First-principles data

Sc substituting for Co at the CoSi₂(001)/Si(001) interface with a half monolayer of Co, at a coverage of 1.69 × 10¹⁴ atoms cm⁻²; r²SCAN (remark: another sort of site lies lower; the contact is strongly strained; a lone dopant may differ; an idealized interface; this method failed its lab check); ΔE_seg (CoSi₂ bulk → interface) -2.65 eV
P substituting for Si at the C49-TiSi₂(010)/Si(001) interface, at a coverage of 1.69 × 10¹⁴ atoms cm⁻²; HSE06 (remark: the contact is strongly strained; the reference site may not be converged; an idealized interface; the same calculation in r2SCAN failed its lab check); segregation energy from bulk Si -1.73 eV; segregation energy from bulk C49-TiSi₂ -1.06 eV; dopant partition energy in C49-TiSi₂ relative to the interior of silicon -0.67 eV
Si replacing Ga or In at the interface of In₀.₅Ga₀.₅P grown on GaAs(001), at a coverage of 0.78 × 10¹⁴ atoms cm⁻²; r²SCAN; ΔE_seg (GaAs bulk → interface) -0.09 eV; ΔE_seg (In₀.₅Ga₀.₅P bulk → interface) 0.07 eV
substitutional C impurity (Ge or Si site) at the Ge-on-Si(111) interface, at a coverage of 0.65 × 10¹⁴ atoms cm⁻²; r²SCAN; segregation energy from bulk Si -0.05 eV; segregation energy from bulk Ge -0.20 eV
Cd substituting for Al, Ga or In at the In₀.₅Al₀.₅P/In₀.₅Ga₀.₅P(001) interface, at a coverage of 1.55 × 10¹⁴ atoms cm⁻²; r²SCAN; ΔE_seg (In₀.₅Ga₀.₅P bulk → interface) 0.03 eV; ΔE_seg (In₀.₅Al₀.₅P bulk → interface) -0.11 eV; dopant energy in bulk In₀.₅Al₀.₅P relative to bulk In₀.₅Ga₀.₅P 0.14 eV
C replacing As or P at the interface of In₀.₅Al₀.₅As grown on InP(001), at a coverage of 0.72 × 10¹⁴ atoms cm⁻²; r²SCAN; ΔE_seg (InP bulk → interface) -0.31 eV; ΔE_seg (In₀.₅Al₀.₅As bulk → interface) 0.18 eV
(112̄0)-oriented Sc₃Si₅ contact on (001)-oriented silicon, with selenium substituted for silicon at the interface, at a coverage of 1.12 × 10¹⁴ atoms cm⁻²; HSE06 (remark: an idealized interface; the same calculation in r2SCAN failed its lab check); segregation energy from bulk Si -3.00 eV; ΔE_seg (Sc₃Si₅ bulk → interface) -0.71 eV; solute partitioning energy from silicon into Sc₃Si₅ -2.29 eV; change in electron barrier height upon doping 0.05 eV
O as an interstitial at the interface of Si0.75Ge0.25 on Si(110), 1.19×10¹⁴ per cm²; HSE06 (remark: the alloy is an ordered stand-in); segregation energy from bulk Si -0.11 eV; ΔE_seg (Si₀.₇₅Ge₀.₂₅ bulk → interface) -0.01 eV; solute partitioning energy from silicon into Si₀.₇₅Ge₀.₂₅ -0.10 eV; shift in band alignment of Si₀.₇₅Ge₀.₂₅ with respect to silicon -0.01 eV
Bi in place of Si at the interface of C54-TiSi2(010) on Si(001), 1.35×10¹⁴ per cm²; HSE06 (remark: the contact is strongly strained; the reference site may not be converged; an idealized interface; the same calculation in r2SCAN failed its lab check); segregation energy from bulk Si -1.29 eV; interface segregation energy relative to bulk C54-TiSi₂ -1.22 eV; partition energy between C54-TiSi₂ and Si (E in C54-TiSi₂ minus E in Si) -0.07 eV
O in place of As at the interface of ErAs(001) on GaAs(001), ending in As, 0.78×10¹⁴ per cm²; r²SCAN (remark: the reference site may not be converged; an idealized interface; this method failed its lab check on Si and Ge); ΔE_seg (GaAs bulk → interface) -2.78 eV; ΔE_seg (ErAs bulk → interface) -1.10 eV
interstitial F at the TiC(111)/4H-SiC(0001̄) interface, at a coverage of 0.76 × 10¹⁴ atoms cm⁻²; r²SCAN (remark: the reference site may not be converged; an idealized interface; this method failed its lab check on Si and Ge); interface segregation energy relative to bulk 4H-SiC -1.03 eV; ΔE_seg (TiC bulk → interface) -0.19 eV
substitutional Be impurity (Ge or Si site) at the Ge-on-Si(111) interface, at a coverage of 1.95 × 10¹⁴ atoms cm⁻²; HSE06; segregation energy from bulk Si -1.23 eV; segregation energy from bulk Ge 0.19 eV; transfer energy from bulk Si to bulk Ge -1.42 eV
(101)-oriented NiSi contact on (111)-oriented silicon, with indium substituted for silicon at the interface, at a coverage of 1.95 × 10¹⁴ atoms cm⁻²; r²SCAN (remark: an idealized interface; this method failed its lab check); segregation energy from bulk Si -1.45 eV; ΔE_seg (NiSi bulk → interface) -1.07 eV; solute partitioning energy from silicon into NiSi -0.37 eV; change in electron barrier height upon doping 0.10 eV
Sc replacing Ga or In at the interface of In₀.₅Ga₀.₅As grown on InP(001), at a coverage of 0.72 × 10¹⁴ atoms cm⁻²; r²SCAN; ΔE_seg (InP bulk → interface) -0.01 eV; ΔE_seg (In₀.₅Ga₀.₅As bulk → interface) -0.16 eV; change in the band offsets of In₀.₅Ga₀.₅As relative to InP 0.00 eV
Pt substituting for Zr at the ZrB₂(0001)/GaN(0001) interface, at a coverage of 2.85 × 10¹⁴ atoms cm⁻²; r²SCAN (remark: a lone dopant may differ; an idealized interface; this method failed its lab check on Si and Ge); ΔE_seg (ZrB₂ bulk → interface) -2.82 eV
Be in place of Al or Ga at the interface of AlN on GaN(0001), 2.85×10¹⁴ per cm²; r²SCAN; ΔE_seg (GaN bulk → interface) -0.04 eV; ΔE_seg (AlN bulk → interface) -0.43 eV; dopant energy in bulk AlN relative to bulk GaN 0.39 eV
Nb dopant on the interfacial Ni site of the NiSi(010)/Si(001) contact, at a coverage of 1.69 × 10¹⁴ atoms cm⁻²; HSE06 (remark: a lone dopant may differ; an idealized interface; the same calculation in r2SCAN failed its lab check); ΔE_seg (NiSi bulk → interface) -1.08 eV; change in electron barrier height upon doping 0.04 eV
B in place of Si at the interface of Er3Si5(11-21) on Si(001), 1.69×10¹⁴ per cm²; HSE06 (remark: another sort of site lies lower; a lone dopant may differ; an idealized interface; the same calculation in r2SCAN failed its lab check); segregation energy from bulk Si -0.87 eV; ΔE_seg (Er₃Si₅ bulk → interface) -0.03 eV; solute partitioning energy from silicon into Er₃Si₅ -0.83 eV
substitutional S on the Si site at the C54-TiSi₂(111)/Si(001) interface, at a coverage of 0.56 × 10¹⁴ atoms cm⁻²; r²SCAN (remark: an idealized interface; this method failed its lab check); segregation energy from bulk Si -2.34 eV; interface segregation energy relative to bulk C54-TiSi₂ -0.57 eV; change in electron barrier height upon doping 0.01 eV
substitutional Al on the Ge/Si site at the NiSi₀.₅Ge₀.₅(101̄)/Si₀.₅Ge₀.₅(111) interface, at a coverage of 0.94 × 10¹⁴ atoms cm⁻²; r²SCAN (remark: a nearly equal site gives another shift; an idealized interface; this method failed its lab check); ΔE_seg (Si₀.₅Ge₀.₅ bulk → interface) -1.18 eV; ΔE_seg (NiSi₀.₅Ge₀.₅ bulk → interface) -0.10 eV; change in electron barrier height upon doping 0.01 eV
Pt in place of Ni at the interface of NiSi(101) on Si(111), 1.95×10¹⁴ per cm²; r²SCAN (remark: an idealized interface; this method failed its lab check); ΔE_seg (NiSi bulk → interface) -0.28 eV; change in electron barrier height upon doping -0.04 eV
TiN(111)/4H-SiC(0001) contact with interfacial B_Si substitution, at a coverage of 3.05 × 10¹⁴ atoms cm⁻²; HSE06 (remark: the reference site may not be converged; an idealized interface; the same calculation in r2SCAN failed its lab check on Si and Ge); interface segregation energy relative to bulk 4H-SiC -0.73 eV
In₀.₅Ga₀.₅As/InP(001) heterojunction with an interfacial Cu interstitial, at a coverage of 1.43 × 10¹⁴ atoms cm⁻²; HSE06; ΔE_seg (InP bulk → interface) -0.02 eV; ΔE_seg (In₀.₅Ga₀.₅As bulk → interface) 0.11 eV; dopant energy in bulk In₀.₅Ga₀.₅As relative to bulk InP -0.14 eV
Si-on-Si₀.₇₅Ge₀.₂₅(001) heterojunction with Pb incorporated on an interfacial Ge or Si lattice site, at a coverage of 1.66 × 10¹⁴ atoms cm⁻²; HSE06 (remark: the alloy is an ordered stand-in); ΔE_seg (Si₀.₇₅Ge₀.₂₅ bulk → interface) -0.02 eV; segregation energy from bulk Si -0.03 eV; partitioning energy (bulk Si minus bulk Si₀.₇₅Ge₀.₂₅) 0.01 eV; shift of ΔEv and ΔEc (Si − Si₀.₇₅Ge₀.₂₅) 0.00 eV
Al substituting for Si at the Pt₂Si(001)/Si(001) interface, at a coverage of 1.69 × 10¹⁴ atoms cm⁻²; r²SCAN (remark: the contact is strongly strained; an idealized interface; this method failed its lab check); segregation energy from bulk Si -1.29 eV; ΔE_seg (Pt₂Si bulk → interface) 0.04 eV; solute partitioning energy from silicon into Pt₂Si -1.34 eV
F interstitial at the interface between Ge and the Si(110) substrate, at a coverage of 1.59 × 10¹⁴ atoms cm⁻²; r²SCAN; segregation energy from bulk Si 0.03 eV; segregation energy from bulk Ge 0.05 eV; transfer energy from bulk Si to bulk Ge -0.02 eV
interfacial Cl interstitial, PtSi(110) on Si(111), at a coverage of 0.65 × 10¹⁴ atoms cm⁻²; r²SCAN (remark: another sort of site lies lower; an idealized interface; this method failed its lab check); segregation energy from bulk Si -2.30 eV; ΔE_seg (PtSi bulk → interface) -5.23 eV; change in electron barrier height upon doping 0.08 eV
Zr_Pt at the PtSi(110)/Si₀.₅Ge₀.₅(111) interface, at a coverage of 1.25 × 10¹⁴ atoms cm⁻²; r²SCAN (remark: another sort of site lies lower; an idealized interface; this method failed its lab check); ΔE_seg (PtSi bulk → interface) -0.79 eV
(110)-oriented MoSi₂ contact on (001)-oriented silicon, with selenium substituted for silicon at the interface, at a coverage of 1.12 × 10¹⁴ atoms cm⁻²; r²SCAN (remark: the reference site may not be converged; an idealized interface; this method failed its lab check); segregation energy from bulk Si -2.14 eV; ΔE_seg (MoSi₂ bulk → interface) -2.79 eV; solute partitioning energy from silicon into MoSi₂ 0.65 eV
Hf in place of Ni at the interface of NiSi0.5Ge0.5(10-1) on Si0.5Ge0.5(111), 1.88×10¹⁴ per cm²; HSE06 (remark: another sort of site lies lower; a lone dopant may differ; an idealized interface; the same calculation in r2SCAN failed its lab check); ΔE_seg (NiSi₀.₅Ge₀.₅ bulk → interface) -1.67 eV; change in electron barrier height upon doping 0.15 eV
B replacing Al or In at the interface of In₀.₅Al₀.₅As grown on InP(001), at a coverage of 0.72 × 10¹⁴ atoms cm⁻²; r²SCAN; ΔE_seg (InP bulk → interface) -0.08 eV; ΔE_seg (In₀.₅Al₀.₅As bulk → interface) -0.36 eV; change in the band offsets of In₀.₅Al₀.₅As relative to InP 0.00 eV
Al_Ga at the Pd(001)/GaAs(001) interface, at a coverage of 1.56 × 10¹⁴ atoms cm⁻²; r²SCAN (remark: an idealized interface; this method failed its lab check on Si and Ge); ΔE_seg (GaAs bulk → interface) -0.16 eV; change in electron barrier height upon doping -0.01 eV